First-principles data

ZnRuCr (I4mm), 99Ru Mössbauer resonance
functional: DFT-r2SCAN
δ(Ru) relative to metallic Ru: -0.21 mm/s
nuclear quadrupole coupling constant of ruthenium: -0.36 mm/s
Vzz at the Ru nucleus: -4.68 ×10²¹ V/m²
ηQ(Ru): 0.00

RuZnTeO6 (P42nm), 99Ru Mössbauer resonance
functional: DFT-r2SCAN
δ(Ru) relative to metallic Ru: -0.26 mm/s
nuclear quadrupole coupling constant of ruthenium: 1.33 mm/s
Vzz at the Ru nucleus: 17.1 ×10²¹ V/m²
ηQ(Ru): 0.06

ZnRuNiZr (Pmmm), 99Ru Mössbauer resonance
functional: DFT-r2SCAN
δ(Ru) relative to metallic Ru: -0.26 mm/s
nuclear quadrupole coupling constant of ruthenium: -0.75 mm/s
Vzz at the Ru nucleus: -9.71 ×10²¹ V/m²
ηQ(Ru): 0.38

RhRuScGe (F-43m), 99Ru Mössbauer resonance
functional: DFT-r2SCAN
δ(Ru) relative to metallic Ru: -0.64 mm/s
nuclear quadrupole coupling constant of ruthenium: 0.00 mm/s

SnInRhRu (Pmmm), 99Ru Mössbauer resonance
functional: DFT-r2SCAN
δ(Ru) relative to metallic Ru: -0.83 mm/s
nuclear quadrupole coupling constant of ruthenium: -0.20 mm/s
Vzz at the Ru nucleus: -2.61 ×10²¹ V/m²
ηQ(Ru): 0.82

6H-Ru2ZnBa3O9, 99Ru Mössbauer resonance
functional: DFT-r2SCAN
δ(Ru) relative to metallic Ru: 0.02 mm/s
nuclear quadrupole coupling constant of ruthenium: -0.05 mm/s
Vzz at the Ru nucleus: -0.60 ×10²¹ V/m²
ηQ(Ru): 0.00

RuCoNbSc (F-43m), 99Ru Mössbauer resonance
functional: DFT-r2SCAN
δ(Ru) relative to metallic Ru: 0.22 mm/s
nuclear quadrupole coupling constant of ruthenium: 0.00 mm/s

RuNi2 (C2/m), 99Ru Mössbauer resonance
functional: DFT-r2SCAN
δ(Ru) relative to metallic Ru: 0.06 mm/s
nuclear quadrupole coupling constant of ruthenium: -0.11 mm/s
Vzz at the Ru nucleus: -1.37 ×10²¹ V/m²
ηQ(Ru): 0.92

RuZrB4 (Pbam), 99Ru Mössbauer resonance
functional: DFT-r2SCAN
δ(Ru) relative to metallic Ru: -0.27 mm/s
nuclear quadrupole coupling constant of ruthenium: 0.07 mm/s
Vzz at the Ru nucleus: 0.85 ×10²¹ V/m²
ηQ(Ru): 0.22

RuAc3O8 (C2/m), 99Ru Mössbauer resonance
functional: DFT-r2SCAN
δ(Ru) relative to metallic Ru: 0.51 mm/s
nuclear quadrupole coupling constant of ruthenium: 1.12 mm/s
Vzz at the Ru nucleus: 14.4 ×10²¹ V/m²
ηQ(Ru): 0.01

EuGeRuO6 (P312), 99Ru Mössbauer resonance
functional: DFT-r2SCAN
δ(Ru) relative to metallic Ru: 0.10 mm/s

RuFeMnV (F-43m), 99Ru Mössbauer resonance
functional: DFT-r2SCAN
δ(Ru) relative to metallic Ru: 0.14 mm/s
nuclear quadrupole coupling constant of ruthenium: -0.07 mm/s
Vzz at the Ru nucleus: -0.86 ×10²¹ V/m²
ηQ(Ru): 0.00

RuNb4Ti4 (Fmmm), 99Ru Mössbauer resonance
functional: DFT-r2SCAN
δ(Ru) relative to metallic Ru: 0.13 mm/s
nuclear quadrupole coupling constant of ruthenium: 0.20 mm/s
Vzz at the Ru nucleus: 2.62 ×10²¹ V/m²
ηQ(Ru): 0.55

Ru2AlSn (P4/mmm), 99Ru Mössbauer spectrum
functional: DFT-r2SCAN
δ(Ru) relative to metallic Ru: -0.63 mm/s
nuclear quadrupole coupling constant of ruthenium: -0.14 mm/s
Vzz at the Ru nucleus: -1.82 ×10²¹ V/m²
ηQ(Ru): 0.19

RuLa4Ca (P21/m), 99Ru Mössbauer resonance
functional: DFT-r2SCAN
δ(Ru) relative to metallic Ru: 0.23 mm/s
nuclear quadrupole coupling constant of ruthenium: -0.48 mm/s
Vzz at the Ru nucleus: -6.19 ×10²¹ V/m²
ηQ(Ru): 0.88

RuLi5O6 (C2/m), 99Ru Mössbauer resonance
functional: DFT-r2SCAN
δ(Ru) relative to metallic Ru: 0.55 mm/s
nuclear quadrupole coupling constant of ruthenium: -0.17 mm/s
Vzz at the Ru nucleus: -2.14 ×10²¹ V/m²
ηQ(Ru): 0.54

SnRuCoTi (F-43m), 99Ru Mössbauer resonance
functional: DFT-r2SCAN
δ(Ru) relative to metallic Ru: -0.33 mm/s
nuclear quadrupole coupling constant of ruthenium: -0.03 mm/s

PtRuY2C (P4/mmm), 99Ru Mössbauer resonance
functional: DFT-r2SCAN
δ(Ru) relative to metallic Ru: -0.03 mm/s
nuclear quadrupole coupling constant of ruthenium: -2.32 mm/s
Vzz at the Ru nucleus: -30.0 ×10²¹ V/m²
ηQ(Ru): 0.00

Ca2RuSbO6 (P21/c), 99Ru Mössbauer spectrum
functional: DFT-r2SCAN
δ(Ru) relative to metallic Ru: -0.66 mm/s
nuclear quadrupole coupling constant of ruthenium: -1.32 mm/s
Vzz at the Ru nucleus: -17.1 ×10²¹ V/m²
ηQ(Ru): 0.55

GaRuCa2N (P4/mmm), 99Ru Mössbauer resonance
functional: DFT-r2SCAN
δ(Ru) relative to metallic Ru: -0.10 mm/s
nuclear quadrupole coupling constant of ruthenium: -1.28 mm/s
Vzz at the Ru nucleus: -16.5 ×10²¹ V/m²
ηQ(Ru): 0.00

Ga3Ru2La (Cmcm), 99Ru Mössbauer resonance
functional: DFT-r2SCAN
δ(Ru) relative to metallic Ru: -0.42 mm/s
nuclear quadrupole coupling constant of ruthenium: -0.62 mm/s
Vzz at the Ru nucleus: -8.06 ×10²¹ V/m²
ηQ(Ru): 0.45

Ga4AuRuY2 (Amm2), 99Ru Mössbauer resonance
functional: DFT-r2SCAN
δ(Ru) relative to metallic Ru: -0.37 mm/s
nuclear quadrupole coupling constant of ruthenium: 0.19 mm/s
Vzz at the Ru nucleus: 2.40 ×10²¹ V/m²
ηQ(Ru): 0.17

RuCrAs2 (Pmn21), 99Ru Mössbauer resonance
functional: DFT-r2SCAN
δ(Ru) relative to metallic Ru: -0.53 mm/s
nuclear quadrupole coupling constant of ruthenium: 0.15 mm/s
Vzz at the Ru nucleus: 1.97 ×10²¹ V/m²
ηQ(Ru): 0.99

Ru2CoSr6O12 (C2/m), 99Ru Mössbauer resonance
functional: DFT-r2SCAN
δ(Ru) relative to metallic Ru: 0.01 mm/s
nuclear quadrupole coupling constant of ruthenium: 0.12 mm/s
Vzz at the Ru nucleus: 1.51 ×10²¹ V/m²
ηQ(Ru): 0.17

RuNi2La8 (C2/m), 99Ru Mössbauer resonance
functional: DFT-r2SCAN
δ(Ru) relative to metallic Ru: 0.35 mm/s
nuclear quadrupole coupling constant of ruthenium: -0.17 mm/s
Vzz at the Ru nucleus: -2.17 ×10²¹ V/m²
ηQ(Ru): 0.50

cesium ruthenate (Pnma), 99Ru Mössbauer resonance
functional: DFT-r2SCAN
δ(Ru) relative to metallic Ru: 0.45 mm/s
nuclear quadrupole coupling constant of ruthenium: 0.07 mm/s
Vzz at the Ru nucleus: 0.88 ×10²¹ V/m²
ηQ(Ru): 0.12

Sm5Ru2 (C2/c), 99Ru Mössbauer spectrum
functional: DFT-r2SCAN
δ(Ru) relative to metallic Ru: 0.22 mm/s
nuclear quadrupole coupling constant of ruthenium: 0.44 mm/s
Vzz at the Ru nucleus: 5.69 ×10²¹ V/m²
ηQ(Ru): 0.77

RuRh3Pt12 (P4/mmm), 99Ru Mössbauer spectrum
functional: DFT-r2SCAN
δ(Ru) relative to metallic Ru: -0.39 mm/s
nuclear quadrupole coupling constant of ruthenium: 0.08 mm/s
Vzz at the Ru nucleus: 1.05 ×10²¹ V/m²
ηQ(Ru): 0.60

Al2GaRu2NiHf3 (Amm2), 99Ru Mössbauer resonance
functional: DFT-r2SCAN
δ(Ru) relative to metallic Ru: 0.07 mm/s
nuclear quadrupole coupling constant of ruthenium: 0.60 mm/s
Vzz at the Ru nucleus: 7.71 ×10²¹ V/m²
ηQ(Ru): 0.21

Rh4RuFe (Pmmm), 99Ru Mössbauer resonance
functional: DFT-r2SCAN
δ(Ru) relative to metallic Ru: -0.04 mm/s
nuclear quadrupole coupling constant of ruthenium: 0.17 mm/s
Vzz at the Ru nucleus: 2.25 ×10²¹ V/m²

CuRuHf4 (P4/mmm), 99Ru Mössbauer resonance
functional: DFT-r2SCAN
δ(Ru) relative to metallic Ru: -0.05 mm/s
nuclear quadrupole coupling constant of ruthenium: 0.09 mm/s
Vzz at the Ru nucleus: 1.12 ×10²¹ V/m²
ηQ(Ru): 0.00

LaRuGa2 (Pnma), 99Ru Mössbauer spectrum
functional: DFT-r2SCAN
δ(Ru) relative to metallic Ru: -0.37 mm/s
nuclear quadrupole coupling constant of ruthenium: 0.44 mm/s
Vzz at the Ru nucleus: 5.69 ×10²¹ V/m²
ηQ(Ru): 0.38